Simulation summary

Crystal	Symmetry	System	Theory	Remark	Result
amorphous InGaO_x (In/Ga = 1/1)	-	O atom (bonded to 2 In and 1 Ga; 2.05 Å from the defect) at an O vacancy (charge +2; the missing O was bonded to 2 In and 2 Ga; nearest metals Ga at 2.0 Å, Ga at 2.1 Å, In at 2.4 Å, In at 2.5 Å and Ga at 3.2 Å)	r²SCAN	not checked against measurements; a learned potential made the glass; without the cell's charged background, about 0.2 eV higher per unit of positive charge; with the core hole its sign may differ	initial-state O 1s core-level shift (CLS) from the mean O binding energy in the defect-free film 0.11 eV; change in the atom's initial-state O 1s binding energy on introducing the defect 0.34 eV
hydroxylated anatase TiO₂(001) surface (4.7 terminal OH/nm²)	-	Ti atom (in C9H24N3Ti; bonded to 3 N, and to O of the surface) of the adsorbed product of the step O-H* + Ti(NEtMe)4 → O-Ti(NEtMe)3* + HNEtMe, coverage 0.78 per nm²	PBEsol ΔSCF on r2SCAN+rVV10 geometries	its lab check passed, but had no case like this; the real surface's full reconstruction is left out; the product may have lower forms; less sure for a transition metal in a compound	E_B(Ti 2p3/2) − E_B(substrate Ti 2p3/2) -2.43 eV
wurtzite gallium(III) nitride	-	manganese–germanium defect pair (MnGa–GeGa), charge +1, spin 2, about C1 symmetry, nucleus: Ga with 4 N at 1.93 to 1.98 Å, 3.18 Å from the atom with the most spin	HSE06	the isotropic part lacks core polarization	isotropic hf interaction constant a of ⁶⁹Ga 17.2 MHz; b(⁶⁹Ga) (axial hf term, A∥ = a + 2b) 0.93 MHz
magnesium zinc selenide (MgZn₃Se₄)	P4̄3m	rhodium substituting for zinc (RhZn), an ordered alloy	DD-RSH-CAM	-	nearest-neighbor Rh-Se distance (charge state +2) 2.36 Å; displacement of Rh from the lattice site in charge state +2 0.04 Å; nearest-neighbor Rh-Se distance (charge state +1) 2.42 Å; displacement of Rh from the lattice site in charge state +1 0.01 Å; nearest-neighbor Rh-Se distance (charge state 0) 2.51 Å; displacement of Rh from the lattice site in charge state 0 0.00 Å
uncoated RuAl(110) substrate	-	ordered monolayer of the phosphonic acid C8H19O3P (R-PO(OH)2 → RPO3* + H2, R = octyl), 3.19 molecules per nm², 2 per cell	optB88-vdW on rev-vdW-DF2 geometries	not checked against measurements; r2SCAN+rVV10's magnetism here may be an artefact; noisy by about 0.05 eV	work function Φ of the uncoated substrate 4.92 eV
alpha-aluminium oxide	-	yttrium–magnesium defect pair (YAl–MgAl), charge +2, spin 3/2, about C1 symmetry, nucleus: O with 4 Al at 1.88 to 2.06 Å, 2.43 Å from the atom with the most spin	DD-PBE0 on HSE06 geometries	-	isotropic ¹⁷O HFCC -9.29 MHz; axial component of the ¹⁷O hyperfine tensor, (A∥ − A_iso)/2 -9.42 MHz; quadrupolar coupling constant χ of oxygen-17 -1.27 MHz; spin density integrated over the atom's Voronoi cell 0.161 electrons
(101) face of alpha-cristobalite SiO₂ carrying 4.9 hydroxyls per square nanometre as single silanols	-	surface O atom (bonded to Si, and to Sb of the adsorbate; 0.3 Å below the adsorbate-free surface's top heavy atom) beside the adsorbed product of the step O-SbCl2* + Te(SiMe3)2 → O-SbCl(Te(SiMe3))* + SiMe3Cl (earlier: SbCl3 binds at O-H and loses Cl as HCl), coverage 0.61 per nm²	r2SCAN ΔSCF on r2SCAN+rVV10 geometries	its lab check passed, but had no case like this; the product may have lower forms; less sure, as electrons probably drifted into a level that the hole pulls down	E_B(O 1s) (adsorbate-free surface E_vac = 0, calibrated to one experimental line) 536.67 eV; E_B(O 1s) − E_B(substrate O 1s) -1.30 eV; core-hole screening contribution to the O 1s BE shift relative to the substrate signal -0.86 eV
PbZrO3	Pbam	vanadium (V, which isn't a vacancy) on Pb's site, on the 4h site with 8 O neighbours at a mean 2.73 Å	r2SCAN with HSE06 band edges	this method missed its lab check on levels	ZPL energy for hole capture by the +1 charge state 2.03 eV; E_rel (h⁺ capture at q = +1) 1.20 eV; average phonon energy for hole capture in charge state +1 62 meV; lower-bound Huang-Rhys factor for capture of a hole by the defect with charge +1 19.4; classical barrier ΔE_b for non-radiative hole capture in the +1 charge state 0.14 eV; PL band width W(300 K) for hole capture by the +1 state 0.70 eV
3-atom Pd cluster on TiN(111) capped by 1 ML F occupying the N sites of the following layer	-	-	r2SCAN+rVV10	an idealized termination; this method missed its lab check; reactions weren't searched for, so a lower one may exist	ΔE (surface-bond-breaking vs lowest-energy intact configuration) -1.26 eV
an intermediate of the gas-phase ligand exchange VCl4 + AlH(CH3)2 → VHCl3 + Al(CH3)2Cl	-	doublet, with both the old and the new bonds	PBE0-D3(BJ)//ωB97X-D3(BJ)	not checked against measurements	enthalpy minus the summed enthalpies of the isolated reactants, all at 298 K -103.1 kJ mol⁻¹
elementary step CF₃CO* + * → CCF₃* + O* on Rh(100)	-	-	RPBE//rev-vdW-DF2	-	activation energy (E_a) relative to the adsorbed reactant state 1.02 eV
amorphous In-Ga-Zn-O (In:Ga:Zn = 5:1:3)	-	O atom (bonded to 1 In and 3 Zn; 3.43 Å from the defect) at an O vacancy with one H 3.0 Å away (charge -1; as H on metal; the missing O was bonded to 1 Ga and 2 Zn; the metals nearest to the vacant site are Ga at 1.6 Å, Zn at 1.7 Å, Zn at 2.0 Å, Zn at 3.0 Å and Zn at 3.2 Å)	LAK on r2SCAN geometries	such values missed their lab check; a learned potential made the glass; it may ionize in a larger cell; metals trap two of the electrons, and in HSE06 such forms are almost never as stable as charge +1	C_Q(¹⁷O) -4.35 MHz